[r2SCAN meta-GGA] BaIn2 (Imma, no. 74): r2SCAN square-wire resistivity ρ (w = 8 nm, T = 300 K) = 69.4 micro-ohm cm
[r2SCAN meta-GGA] Be2Pt2Si (P3m1, no. 156): r2SCAN square-wire resistivity ρ (w = 8 nm, T = 300 K) = 25.3 micro-ohm cm